1. ordered Ge₀.₅Si₂.₅As₂ (space group C2/m): r2SCAN meta-GGA mass density 3.56 g cm⁻³, energy relative to the most stable decomposition products 37 meV per atom, atomization energy per atom 3.93 eV per atom
2. Li₂NiPdO₄ (space group P2/m): r2SCAN+U mass density 5.51 g cm⁻³
3. Lu2SbSe (space group R-3m): r2SCAN+rVV10 mass density 9.27 g cm⁻³, energy relative to the most stable decomposition products 18 meV per atom, atomization energy per atom 5.19 eV per atom, electronic DOS g(E_F) 0.36 per eV per atom
4. LaAlN₂ (space group P2₁2₁2₁): DFT (PBEsol) mass density 5.89 g cm⁻³, energy relative to the most stable decomposition products 145 meV per atom
5. sodium bromate (NaBrO₃) (space group P2₁3): r2SCAN+rVV10 mass density 3.47 g cm⁻³, atomization energy per atom 2.89 eV per atom; vs experimental value: density 3.339 g/cm³ (cubic, single crystal, 298 K)
6. CrMnSi₄ (space group P6₂22): r2SCAN meta-GGA mass density 5.23 g cm⁻³
7. Al₂VSe₂S₂ (space group P-3m1): r2SCAN+rVV10 mass density 3.63 g cm⁻³, energy relative to the most stable decomposition products 59 meV per atom, atomization energy per atom 4.52 eV per atom
8. Hf₇Te₂S (space group R-3m): r2SCAN meta-GGA mass density 11.57 g cm⁻³, energy relative to the most stable decomposition products 124 meV per atom, atomization energy per atom 5.83 eV per atom, electronic DOS g(E_F) 0.38 per eV per atom
9. Ti₃BeB₅ (space group R32): r2SCAN meta-GGA mass density 4.30 g cm⁻³, energy relative to the most stable decomposition products 24 meV per atom, atomization energy per atom 6.37 eV per atom, electronic DOS g(E_F) 0.22 per eV per atom
10. Ti₄P₃S (space group P-6m2): DFT (PBEsol) mass density 4.36 g cm⁻³, energy relative to the most stable decomposition products 68 meV per atom, electronic DOS g(E_F) 0.83 per eV per atom
11. Al₂Ge (space group P-3m1): optB86b-vdW mass density 4.06 g cm⁻³, energy relative to the most stable decomposition products 118 meV per atom, electronic DOS g(E_F) 0.42 per eV per atom
12. Y₄Ir₇Ge₆ (space group Im-3m): r2SCAN meta-GGA mass density 12.15 g cm⁻³, energy relative to the most stable decomposition products -71 meV per atom, atomization energy per atom 6.21 eV per atom, electronic DOS g(E_F) 0.30 per eV per atom
13. Sr2LaTi3O9 (space group P-3c1): r2SCAN meta-GGA mass density 5.55 g cm⁻³, energy relative to the most stable decomposition products -3 meV per atom, atomization energy per atom 6.65 eV per atom, electronic DOS g(E_F) 0.26 per eV per atom
14. MgFe2PdO6 (space group R3): r2SCAN+U mass density 5.45 g cm⁻³, energy relative to the most stable decomposition products 34 meV per atom
15. Sc₆OsTe₂ (space group P-62m): r2SCAN+rVV10 mass density 6.01 g cm⁻³, energy relative to the most stable decomposition products -10 meV per atom, atomization energy per atom 5.11 eV per atom, electronic DOS g(E_F) 0.83 per eV per atom
16. Dy₄PbSb₃ (space group Pm-3m): r2SCAN meta-GGA mass density 8.49 g cm⁻³, energy relative to the most stable decomposition products 42 meV per atom, electronic DOS g(E_F) 0.28 per eV per atom
17. YAlSi2O4N2 (space group C2/c): r2SCAN meta-GGA mass density 4.23 g cm⁻³, energy relative to the most stable decomposition products 58 meV per atom, atomization energy per atom 6.49 eV per atom
18. LaTe₃S (space group P4/nmm): r2SCAN+rVV10 mass density 6.14 g cm⁻³, atomization energy per atom 4.13 eV per atom, electronic DOS g(E_F) 0.273 per eV per atom
19. Cu₃GaTe₂I₂ (space group P-4m2): r2SCAN meta-GGA mass density 5.83 g cm⁻³, energy relative to the most stable decomposition products 30 meV per atom, atomization energy per atom 2.96 eV per atom
20. CaSc₂BC₃ (space group Cmcm): r2SCAN meta-GGA mass density 3.14 g cm⁻³, energy relative to the most stable decomposition products 309 meV per atom, atomization energy per atom 5.86 eV per atom
21. ZnBe₄Te₅ (space group R3m): r2SCAN meta-GGA mass density 5.16 g cm⁻³, energy relative to the most stable decomposition products 19 meV per atom, atomization energy per atom 3.27 eV per atom
22. CaP3NOF18 (space group P1): r2SCAN+rVV10 mass density 2.52 g cm⁻³, atomization energy per atom 4.27 eV per atom
23. Ba₂LaLuAl₂O₈ (space group P2₁): r2SCAN meta-GGA mass density 6.43 g cm⁻³, energy relative to the most stable decomposition products 65 meV per atom, atomization energy per atom 6.39 eV per atom
24. Pt₂Cu₄Zn (space group C2/m): r2SCAN meta-GGA mass density 13.05 g cm⁻³, energy relative to the most stable decomposition products 63 meV per atom, atomization energy per atom 4.27 eV per atom, electronic DOS g(E_F) 0.36 per eV per atom
25. ScMnPd₂Sb₂ (space group P-4m2): r2SCAN meta-GGA mass density 7.44 g cm⁻³, energy relative to the most stable decomposition products 27 meV per atom, atomization energy per atom 4.21 eV per atom, electronic DOS g(E_F) 0.25 per eV per atom
26. Li24B3As3(PO4)8 (space group P321): r2SCAN+rVV10 mass density 2.57 g cm⁻³, energy relative to the most stable decomposition products 108 meV per atom, atomization energy per atom 4.97 eV per atom
27. RePt2 (space group P-3m1): optB86b-vdW mass density 21.17 g cm⁻³, energy relative to the most stable decomposition products 87 meV per atom, electronic DOS g(E_F) 0.96 per eV per atom
28. ordered TaGe₀.₂₅Si₁.₇₅ (space group P6₂22): r2SCAN meta-GGA mass density 9.41 g cm⁻³, energy relative to the most stable decomposition products 22 meV per atom, atomization energy per atom 6.12 eV per atom, electronic DOS g(E_F) 0.32 per eV per atom
29. Ni₂CrMoO₈ (space group Amm2): r2SCAN meta-GGA mass density 4.58 g cm⁻³, energy relative to the most stable decomposition products 11 meV per atom, atomization energy per atom 5.16 eV per atom
30. NaSrS (space group P4/nmm): r2SCAN meta-GGA mass density 2.49 g cm⁻³, energy relative to the most stable decomposition products 111 meV per atom, atomization energy per atom 3.47 eV per atom, electronic DOS g(E_F) 0.21 per eV per atom
31. strontium dioxide (SrO₂) (space group Immm): r2SCAN meta-GGA mass density 4.36 g cm⁻³, energy relative to the most stable decomposition products 23 meV per atom, atomization energy per atom 4.57 eV per atom; vs experimental value: SrO2 (tetragonal, I4/mmm): density 4.78 g/cm³ (298 K)
32. TiSnO₄ (space group Cmm2): r2SCAN meta-GGA mass density 5.65 g cm⁻³, energy relative to the most stable decomposition products 24 meV per atom, atomization energy per atom 5.79 eV per atom